## WReS4 (Pmmn), ultrathin sheet, 1 ML
vdW-DF-cx results
remark: doubtful: it includes the strain energy of another functional's geometry
formation enthalpy: -0.7 eV/atom

## Rh3Ni4, (001) film, about 12 Å thick ({100} on the underlying cubic axes), with Ir for the outermost Rh
PBEsol results
work function φ: 5.7 eV

## SrAu4ZnIn(100) surface (I-4m2), slab thickness = 10.6 Å
r2SCAN results
surface energy per unit area: 0.8 J m-2

## W2Mo5(101) surface (I4/mmm), slab thickness = 9.3 Å
r2SCAN+SOC results
work function φ: 3.9 eV